Computed values

Within r2SCAN, Nb2CrBC2 (Cmcm) is found to have a V/N of 10.4 Å³ per atom. Ni2Pd4GaSi5 (P2_1, No. 4) was studied in r2SCAN, where its V/N equals 13.9 Å³ per atom.